First-principles data

When the reaction O-SiH2(NEt2)* + H2O → O-SiH(NEt2)(OH)* + H2 (co-reactant's ligand exchange; following O-H* + SiH2(NEt2)2 → O-SiH2(NEt2)* + HNEt2; the grafted Si is bonded to one O of the surface) on α-cristobalite SiO₂(101) surface with 4.9 single silanol groups/nm² (simulation box cross-sectional area: 1.63 nm2) is calculated with RPBE//r²SCAN+rVV10 (remark: r2SCAN+rVV10 missed its lab check on barriers; a higher saddle may lie on the way), the intrinsic activation energy (adsorbed state to transition state) is 1.66 eV, the transition-state energy relative to the separated reactants is 1.34 eV and the reverse barrier height measured from the adsorbed product state is 1.26 eV.
We ran RPBE//r²SCAN+rVV10 on the etch step *Ga + *NH2 + HCl(g) → *Ga-Cl + NH3(g) (HCl turning NH2 into NH3) on NH₂/NH₃-terminated GaN(0001) (3:1 ratio, one ligand on every top Ga) (periodic surface cell, 1.05 nm² in area) (remark: not checked against measurements; a higher saddle may lie on the way; the polar slab has an unscreened field; the saddle covers only a later part of the step; the saddle may be that of another motion) and found that its forward activation energy, relative to the initial state (IS) is 1.11 eV and its transition-state energy relative to the separated reactants is 0.71 eV.
When the etch step H2O2(g) → H2O (near the surface, with no covalent bond to it) + O (on the site's own Si and its neighbour Si), with the surface's Si-Si (the named bond) parted (the first reaction of H2O2 near the Si-Si chain bond of (*Si)(*SiH)Si(OH)2; once the site has reacted with 1 H2O) on H-terminated Si(110) (one H per surface Si atom) (simulation box with 1.25 nm² in-plane area) is calculated with RPBE//r²SCAN+rVV10 (remark: r2SCAN+rVV10 missed its lab check on barriers; another bond may react more easily), the barrier height ΔE‡ above the adsorbed pre-reaction complex is 0.79 eV, the transition-state energy relative to the separated reactants is 0.61 eV and the ΔE‡_rev is 5.20 eV.
When the etch step (*Ge)(*GeH)2GeF + HF(g) + H2O(g) → (*GeH)2GeF2 + *GeH + H2O(g) (HF breaking the Ge-Ge back bond, with H2O as the proton's relay) on H-terminated Ge(110) (one H per surface Ge atom) (simulation box with 1.36 nm² in-plane area) is calculated with HSE06-D3(BJ)//r²SCAN+rVV10 (remark: r2SCAN+rVV10 missed its lab check on barriers; a higher saddle may lie on the way; a lower path may exist), the barrier height ΔE‡ above the adsorbed pre-reaction complex is 1.97 eV, the transition-state energy relative to the separated reactants is 1.08 eV and the activation energy of the reverse reaction starting from the adsorbed products is 1.00 eV.
We ran HSE06-D3(BJ)//r²SCAN+rVV10 on the reaction SnCl3* + H* → SnCl2* + HCl(g) (elimination from an adsorbed fragment; the group's Cl leaves with the other site's H, and its Sn atom bonds to that site) at two bonded surface atoms (Ge-SnCl3 and Ge-H) on otherwise H-passivated Si(110) surface (simulation box cross-sectional area: 1.25 nm2) (remark: not checked against measurements; no saddle was found) and found that its activation energy is 2.12 eV and its effective activation barrier E_eff (maximum height of any state above any preceding state, desorption included) is 2.12 eV.
We ran r²SCAN+rVV10 on the reaction AsH2C(CH3)3(g) → AsHC(CH3)3* + H* (dissociative adsorption; AsHC(CH3)3 goes to the Ga atom and H to the As atom) at the two atoms of one dimer (bare Ga and bare As) on bare GaAs (001) face with the α variant of the centered 4×4 reconstruction (mid-block dimer, 1.28 nm² periodic cell) (remark: this method missed its lab check on barriers) and found that its ΔE‡ (from the adsorbed state) is 1.27 eV, its transition-state energy relative to the separated reactants is 0.13 eV and its backward reaction barrier is 1.02 eV.
When the reaction N-Zr(NEtMe)3* + NH3 + NH3 → N-Zr(NH2)(NEtMe)2* + HNEtMe + NH3 (co-reactant's ligand exchange; following N-H* + Zr(NEtMe)4 → N-Zr(NEtMe)3* + HNEtMe; the grafted Zr is bonded to one NH and one NH2 of the surface) on NH₂/NH-terminated β-Si₃N₄(0001) (6.0 and 6.0 nm⁻², respectively) (simulation box cross-sectional area: 1.50 nm2) is calculated with HSE06-D3(BJ)//r²SCAN+rVV10 (remark: r2SCAN+rVV10 missed its lab check on barriers; a higher saddle may lie on the way), the intrinsic activation energy (adsorbed state to transition state) is 1.37 eV, the transition-state energy relative to the separated reactants is 0.39 eV and the reverse barrier height measured from the adsorbed product state is 0.69 eV.
We ran r²SCAN+rVV10 on the reaction O-H* + AlMe2(OiPr) → O-AlMe(OiPr)* + CH4 (first ligand exchange) on hydroxylated wurtzite ZnO(0001), with 5.6 bridging OH per nm² (1.08 nm² cell) (remark: this method missed its lab check on barriers; the polar slab has an unscreened field) and found that its E_a from an intermediate is 1.07 eV, its transition-state energy relative to the separated reactants is -2.40 eV and its reverse barrier from an intermediate is 1.56 eV.
When the ligand transfer F* + SiCl2(CH3)2 → Cl* + SiFCl(CH3)2, which hands Cl to a top Li atom (originally bonded to 5 F) on LiF(100) slab (periodic surface cell, 1.18 nm² in area) is calculated with r²SCAN+rVV10 (remark: this method missed its lab check on barriers; a lower path may exist), the barrier height measured from the adsorbed state is 0.91 eV, the transition-state energy relative to the separated reactants is 0.51 eV and the reverse barrier from an intermediate is 0.27 eV.
When the etch step *PdBr + *Br → PdBr2(g) (the Pd is an adatom, and takes Br from the terrace) on Br-covered Pd(111) (3.8 Br atoms per nm² on the terrace) (periodic surface cell, 1.05 nm² in area) is calculated with rev-vdW-DF2//r²SCAN+rVV10 (remark: not checked against measurements; its electronic state is in doubt; the saddle may be that of another motion), the activation energy is 0.03 eV and the activation energy of the reverse reaction, measured from the adsorbed products is 0.37 eV.
We ran HSE06-D3(BJ)//r²SCAN+rVV10 on the reaction O-H* + O-Zr(OH)3* → (O)2Zr(OH)2* + H2O (condensation; following O-H* + ZrCl4 → O-ZrCl3* + HCl and then O-ZrCl3* + H2O → O-ZrCl2(OH)* + HCl and then O-ZrCl2(OH)* + H2O → O-ZrCl(OH)2* + HCl and then O-ZrCl(OH)2* + H2O → O-Zr(OH)3* + HCl; the grafted Zr is bonded to one O and two OH of the surface) on hydroxylated α-Al₂O₃(0001) with 15.3 bridging OH per nm² (simulation box cross-sectional area: 1.37 nm2) (remark: not checked against measurements) and found that its activation energy is 0.66 eV, its reverse barrier height measured from the adsorbed product state is 0.33 eV and its effective activation barrier E_eff (maximum height of any state above any preceding state, desorption included) is 1.32 eV.